Simulation summary

When TiHfW₂O₈ (Cmm2) is calculated with DFT (LDA) (remark: doubtful: it includes the strain energy of another functional's geometry), the ΔH_mix relative to WTiO₄ (P4̄21m) and WHfO₄ (P4̄21m) is 0.921 meV per atom.